First-principles data

Task: estimate the r2SCAN result for defect chalcopyrite HgAl2S4 (at 600 K).
Answer: size of cubic forces relative to harmonic forces in per cent for classical thermal motion 26, Γ_4ph as a percentage of Γ_total for heat-carrying phonons 31 and percentage of κ_lat carried by phonon coherences 15

Q: What does r2SCAN give for CaPdTeO6 [P-31c, trigonal] (at 600 K)?
A: The size of cubic forces relative to harmonic forces in per cent for classical thermal motion is 18, the Γ_4ph as a percentage of Γ_total for heat-carrying phonons is 8 and the percentage of κ_lat carried by phonon coherences is 7.

Q: What does r2SCAN give for EuMoO4F [P2_1/c, monoclinic] (at 300 K)?
A: The size of cubic forces relative to harmonic forces in per cent for classical thermal motion is 15, the Γ_4ph as a percentage of Γ_total for heat-carrying phonons is 20 and the percentage of κ_lat carried by phonon coherences is 15.

Task: estimate the r²SCAN+rVV10 result for Ba2ZrTe2S2 [I4/mmm, tetragonal] (at 600 K).
Answer: size of cubic forces relative to harmonic forces in per cent for classical thermal motion 25, Γ_4ph as a percentage of Γ_total for heat-carrying phonons 21 and percentage of κ_lat carried by phonon coherences 16

Q: What does r2SCAN give for BiInO4 [P2/c, monoclinic] (at 600 K)?
A: The size of cubic forces relative to harmonic forces in per cent for classical thermal motion is 22, the Γ_4ph as a percentage of Γ_total for heat-carrying phonons is 8 and the percentage of κ_lat carried by phonon coherences is 7.

Task: estimate the r2SCAN result for Ca2MoN3 [P-1, triclinic] (at 300 K).
Answer: size of cubic forces relative to harmonic forces in per cent for classical thermal motion 14, Γ_4ph as a percentage of Γ_total for heat-carrying phonons 11 and percentage of κ_lat carried by phonon coherences 12

Task: estimate the r2SCAN result for Ti2Rh [I4/mmm, tetragonal] (at 300 K).
Answer: size of cubic forces relative to harmonic forces in per cent for classical thermal motion 10, Γ_4ph as a percentage of Γ_total for heat-carrying phonons 4 and percentage of κ_lat carried by phonon coherences 0.00

Q: What does r2SCAN give for Ti7NbN8 [Fm-3m, cubic] (at 300 K)?
A: The size of cubic forces relative to harmonic forces in per cent for classical thermal motion is 14 and the Γ_4ph as a percentage of Γ_total for heat-carrying phonons is 22.

Task: estimate the r2SCAN result for Ca3IrN3 [Cmcm, orthorhombic] (at 600 K).
Answer: size of cubic forces relative to harmonic forces in per cent for classical thermal motion 25, Γ_4ph as a percentage of Γ_total for heat-carrying phonons 10 and percentage of κ_lat carried by phonon coherences 10

Q: What does r2SCAN give for CsTe2O6 [R-3m] (at 300 K)?
A: The size of cubic forces relative to harmonic forces in per cent for classical thermal motion is 15, the Γ_4ph as a percentage of Γ_total for heat-carrying phonons is 14 and the percentage of κ_lat carried by phonon coherences is 15.

Q: What does r²SCAN+rVV10 give for TeSe2 [C2] (at 300 K)?
A: The size of cubic forces relative to harmonic forces in per cent for classical thermal motion is 20, the Γ_4ph as a percentage of Γ_total for heat-carrying phonons is 8 and the percentage of κ_lat carried by phonon coherences is 2.

Task: estimate the r2SCAN result for Y2SiO4S [Pbcm, orthorhombic] (at 300 K).
Answer: size of cubic forces relative to harmonic forces in per cent for classical thermal motion 14, Γ_4ph as a percentage of Γ_total for heat-carrying phonons 4 and percentage of κ_lat carried by phonon coherences 11